{"formula": "Pb4C3Ge", "sg": "P-4m2, #115", "case": "(001)-plane biaxial strain: +2%, cell clamped out of plane", "xc": "r²SCAN", "remark": "doubtful", "strain-induced change in total energy [meV atom⁻¹]": 7.925}
{"formula": "rock-salt TiN", "sg": "Fm-3m", "case": "+3% uniaxial strain along [001]", "xc": "PET-OMAD-S (machine-learned potential)", "strain-induced change in total energy [meV atom⁻¹]": 12.74, "stress along the uniaxial loading direction (positive for tension) [GPa]": 13.85}
{"formula": "MoNbN2", "sg": "Pmm2, #25", "case": "(001) biaxial strain, ε = -3.6%", "xc": "PET-OMat-S (machine-learned potential)", "strain-induced change in total energy [meV atom⁻¹]": 64.72, "average in-plane stress (tensile positive) [GPa]": -28.80}
{"formula": "GeSb2Se4", "case": "nanosheet, uniaxial ΔL/L0 = +1% along the in-plane direction orthogonal to a shortest lattice vector", "xc": "DFT-LDA", "strain-induced change in total energy [meV atom⁻¹]": 0.618, "uniaxial stress (tension positive) [N/m]": 0.970}
{"formula": "19H-carborundum", "sg": "P3m1, #156", "case": "+1.5% [0001] uniaxial strain", "xc": "GGA-PBEsol", "strain-induced change in total energy [meV atom⁻¹]": 3.775, "stress along the uniaxial loading direction (positive for tension) [GPa]": 7.812}
{"formula": "zirconium trisulphide (ZrS3)", "sg": "P21/m, #11", "case": "(001) biaxial strain, ε = +2%", "xc": "DFT-LDA", "strain-induced change in total energy [meV atom⁻¹]": 7.527, "average in-plane stress (tensile positive) [GPa]": 2.979}
{"formula": "TaHfC2", "sg": "R-3m, #166", "case": "(0001)-plane biaxial strain: -1.5%, cell clamped out of plane", "xc": "MACE-MPA-0 (machine-learned potential)", "strain-induced change in total energy [meV atom⁻¹]": 13.62, "average in-plane stress (tensile positive) [GPa]": -12.76}
{"formula": "MnCo2CuGe2", "sg": "P-3m1, #164", "case": "shear strain of +4.5% between the [1-100] and [0001] directions", "xc": "PET-OMat-S (machine-learned potential)", "strain-induced change in total energy [meV atom⁻¹]": 2.253, "shear stress [GPa]": 1.322}
{"formula": "WHfO5", "sg": "Pmn21, #31", "case": "(010) biaxial strain, ε = -0.5%", "xc": "PET-MAD-S 1.6 (machine-learned potential)", "strain-induced change in total energy [meV atom⁻¹]": 0.731, "average in-plane stress (tensile positive) [GPa]": -1.713}
{"formula": "ordered Hf0.25Zr0.75O2", "sg": "P-4m2, #115", "case": "uniaxial strain ∥ [110]: -3%, transverse dimensions constant", "xc": "GGA-PBEsol", "strain-induced change in total energy [meV atom⁻¹]": 15.86, "stress along the uniaxial loading direction (positive for tension) [GPa]": -15.37}
{"formula": "SnNiCu2", "sg": "Cmcm, #63", "case": "(001) biaxial strain, ε = +0.5%", "xc": "PET-OMat-S (machine-learned potential)", "strain-induced change in total energy [meV atom⁻¹]": 0.359, "average in-plane stress (tensile positive) [GPa]": 0.816}
{"formula": "SnCsCl2Br", "sg": "P4/mmm, #123", "case": "(001)-plane biaxial strain: +3%, cell clamped out of plane", "xc": "PET-OMAD-S (machine-learned potential)", "strain-induced change in total energy [meV atom⁻¹]": 11.54, "average in-plane stress (tensile positive) [GPa]": 1.615}
{"formula": "YLaGeI2", "sg": "R3m, #160", "case": "(0001) biaxial strain, ε = +3%", "xc": "DFT-LDA", "strain-induced change in total energy [meV atom⁻¹]": 14.12, "average in-plane stress (tensile positive) [GPa]": 2.227}
{"formula": "AlGaNP", "sg": "Pmc21, #26", "case": "(001) biaxial strain, ε = -1.5%", "xc": "SevenNet-l3i5 (machine-learned potential)", "strain-induced change in total energy [meV atom⁻¹]": 3.253, "average in-plane stress (tensile positive) [GPa]": -2.369}
{"formula": "ordered Sn0.5Ge0.5", "sg": "C2/m, #12", "case": "(010) biaxial strain, ε = +1.5%", "xc": "GFN1-xTB (tight binding)", "strain-induced change in total energy [meV atom⁻¹]": 9.002, "average in-plane stress (tensile positive) [GPa]": 4.666}
{"formula": "HgK4CS", "sg": "R3m, #160", "case": "(0001) biaxial strain, ε = -1%", "xc": "GGA-PBE", "strain-induced change in total energy [meV atom⁻¹]": 0.919, "average in-plane stress (tensile positive) [GPa]": -0.501}